DFT results

Ca₄PBiBrCl [P2/m, No. 10] was studied in HSE06, where its enthalpy of formation equals -1.56 eV per atom.